Calculations on the α-ruthenium tetraphosphide(0 1 0) surface (11.6 Å film) with GGA-PBEsol yield a surface energy of 1.98 J/m².
With DFT-LDA, we obtain for Pt_Ir in Sc4IrBi2 (space group C2/c, no. 15) (1 in 4) (remark: doubtful: it includes the strain energy of another functional's geometry) a substitution energy of -0.43 eV.
With r2SCAN+SOC, we obtain for neutral Ca_Si (4-fold site) in Ca2Pt4CuSi3 (space group P-4m2, no. 115) (30-atom cell) a density of states within about 0.4 eV of the Fermi level of 0.422 states/eV per atom.
Calculations on neutral In_Pd (site 3 of 5) in ZrPd14In (space group P4/mmm, no. 123) (32-atom cell, from the pure elements) with GGA-PBEsol yield a formation energy of -1.72 eV.
Calculations on the Ra2TeF2(1 0 0) surface (space group I4/mmm, no. 139) (8.9 Å film) with r2SCAN+D3(BJ)-ATM yield an ionization energy of 2.25 eV.
Calculations on Zr3NbCu2 (space group P4/mmm) with r2SCAN+D3(BJ)-ATM yield a volume of 18.2 Å³ per atom.
With r2SCAN+SOC, we obtain for the (101) surface of TaMo3 (space group P4/nmm) (9.2 Å film) (remark: doubtful: it includes the strain energy of another functional's geometry) a surface energy of 3.57 J/m².
Calculations on the LaAuAl(1 0 0) surface (space group Imm2, no. 44) (6.9 Å film) with HSE12s yield a work function of 3.47 eV.
Calculations on the (11-20) surface of In2Ga2P3As (space group P3m1) (10.1 Å film) with mBEEF yield an electron affinity of 3.91 eV.
With GGA-PBEsol, we obtain for potassium hexahydridosilicate (space group P-3m1, no. 164) a hole mass (harmonic mean over directions) of 0.840 m_e, a shear modulus (Hill average) of 14.43 GPa, a Young's modulus (Hill average) of 35.19 GPa, an elastic constant C11 of 56.05 GPa and an elastic constant C12 of 12.58 GPa.
Calculations on neutral v_Zn in Mg2ZnSb2 (space group P3m1, no. 156) (45-atom cell) with GGA-PBEsol yield a density of states within about 0.4 eV of the Fermi level of 0.197 states/eV per atom.
Calculations on the magnesium cyanamide(11-20) surface (space group P6_3/mmc, no. 194) (6.5 Å film) with HSEsol yield a calculated smallest direct gap of 4.687 eV.
Calculations on Bi_Te (site 1 of 2) in ordered BeSe0.25Te0.75 (space group P-4m2, no. 115) (1 in 24) with r²SCAN (remark: doubtful) yield a substitution energy of 2.65 eV.
With GGA-PBEsol, we obtain for the V4FeGe3(1 0 0) surface (space group I4/mcm, no. 140) (9.4 Å film) a calculated band gap of 0.00 eV.
With PBE0-1/3, we obtain for S_Br (2-fold site) in cesium tribromide (space group R-3m, no. 166) (1 in 24) a net spin moment of the cell of 1 μB and a largest spin moment on one atom of 0.493 μB.
With r²SCAN, we obtain for Hf2ZrTiPd4Ge8 (space group I4mm, no. 107) a density of 9.286 g/cm³, a mean distance to the nearest neighbour of 2.661 Å, a lattice constant a of 5.461 Å, a lattice constant c of 18.02 Å, a mean distance from Ti to its 12 nearest neighbours of 2.902 Å and a mean distance from Zr to its 12 nearest neighbours of 2.915 Å.